| compound | space group | system | theory | remark | result | experimental value |
|---|---|---|---|---|---|---|
| Fe2SnBiO6 | R3 | - | BEEF-vdW | not the ground state | near-Fermi-level density of states (DOS, window half-width ≈ 0.4 eV) 0.451 states/eV per atom; spin polarisation in the vicinity of the Fermi level -96.52 %; largest on-site spin moment 3.825 μ_B | - |
| TaRhGe | Pnma | (010) surface, 5.7 Å film | rev-vdW-DF2 | - | near-Fermi-level density of states (DOS, window half-width ≈ 0.2 eV) 0.787 states/eV per atom | - |
| Au3Sb2 (11-20) surface | R-3m | film 7.9 angstroms in thickness | r2SCAN | - | surface formation energy 0.71 J/m2 | - |
| CrB-type YSi | Cmcm | Pt substituting for Y, 25% Pt | r2SCAN+SOC | - | near-Fermi-level density of states (DOS, window half-width ≈ 0.4 eV) 0.507 states/eV per atom | - |
| ScIrO4 (001) surface | P2_1/c | film 10.5 angstroms in thickness | r2SCAN | - | theoretical energy band gap 0.00 eV | - |
| Cd6S2SeTe3 | Cm | neutral Cu interstitial, 36-atom supercell, elemental reference states | PBEsol | - | defect formation enthalpy ΔHf 1.60 eV | - |
| Ta3Ru4Al | P4/mmm | (110) surface, 10.8 Å film | r2SCAN | - | WF 4.61 eV | - |
| BaAu11Zn | P-1 | - | SOGGA | - | near-Fermi-level density of states (DOS, window half-width ≈ 0.4 eV) 0.290 states/eV per atom | - |
| Hf4ZrSe5Te5 | P3m1 | neutral Hf vacancy (site 2 of 4), 45-atom supercell, elemental reference states | r2SCAN+D3(BJ) | - | defect formation enthalpy ΔHf 5.16 eV | - |
| U2Ni2Sn (100) surface | P4/mbm | film 10.0 angstroms in thickness | BEEF-vdW | - | near-Fermi-level density of states (DOS, window half-width ≈ 0.2 eV) 1.753 states/eV per atom; spin polarisation in the vicinity of the Fermi level 44.85 %; largest on-site spin moment 1.772 μ_B | - |
| Hf3Pd2CuZn3 | P-62m | - | LDA+SOC | - | near-Fermi-level density of states (DOS, window half-width ≈ 0.4 eV) 0.615 states/eV per atom | - |
| ZrTi2SiO8 | Cmmm | neutral O vacancy (next to 1 Si and 2 Ti), 48 atoms per supercell | r2SCAN0 | - | theoretical largest Eg near the Fermi energy 1.823 eV; theoretical occupied-unoccupied gap 0.024 eV; net magnetic moment of the simulation cell (spin only) 2 μ_B; largest on-site spin moment 0.377 μ_B | - |
| Ni3Ti-type TiPt3 | - | substitutional Mo impurity at the Ti site (site 1 of 2), 1/8 substitution | WC | - | near-Fermi-level density of states (DOS, window half-width ≈ 0.4 eV) 0.623 states/eV per atom | - |
| Y2FeGa6 | - | film, in (111) orientation,, ~15 Å thick, indexed on the ordered crystal's axes, outermost Ga replaced by In | LDA | - | near-Fermi-level density of states (DOS, window half-width ≈ 0.2 eV) 0.516 states/eV per atom; spin polarisation in the vicinity of the Fermi level -39.74 %; largest on-site spin moment 2.008 μ_B | - |
| TlAt | Fm-3m | (001) surface, 14.0 Å film | HISS | - | theoretical energy band gap 2.74 eV | - |
| MgZnBi | C2/m | two-dimensional structure, 2-layer | rVV10 | - | average nearest-neighbor distance 2.772 angstrom; thickness d from the bottommost to the topmost atom 12.13 angstrom; average spacing between neighboring layers 7.448 angstrom | - |
| Sr2Zn4InAl3 | P-4m2 | neutral Sr interstitial, 30-atom cell | HISS | - | near-Fermi-level density of states (DOS, window half-width ≈ 0.4 eV) 0.305 states/eV per atom | - |
| W2Mo3S6Se4 | Cm | - | MACE-MPA-0+D3(BJ) (machine-learned potential) | - | V/N 18.7 Å3/atom | - |
| delta-GaSe | P6_3mc | two-dimensional structure, 2-layer | PBEsol+D3(BJ) | - | electron affinity χ 3.83 eV | GaSe (phase not stated): electron affinity 3.35 eV |
| Rh3Ni2CuAl6 | C2/m | (001) surface, 6.2 Å film | HSE06 | doubtful | near-Fermi-level density of states (DOS, window half-width ≈ 0.2 eV) 0.350 states/eV per atom | - |
| CaCu2Si (10-10) surface | R-3m | film 5.9 angstroms in thickness | LDA | doubtful: it includes the strain energy of another functional's geometry | surface formation energy 1.60 J/m2 | - |
| TiPt2Se3Te3 | P3m1 | neutral Pt vacancy (next to 3 Se and 3 Te), 36 atoms per supercell | rVV10 | - | spin polarisation in the vicinity of the Fermi level 16.82 %; net magnetic moment of the simulation cell (spin only) 1 μ_B | - |
| MgHf2Ni4Al (11-20) surface | P-3m1 | film 10.3 angstroms in thickness | r2SCAN | - | near-Fermi-level density of states (DOS, window half-width ≈ 0.2 eV) 0.647 states/eV per atom | - |
| Au5Ag6Ga | - | (001) film, about 12 Å thick ({110} on the underlying tetragonal axes) | BEEF-vdW | - | theoretical energy band gap 0.00 eV | - |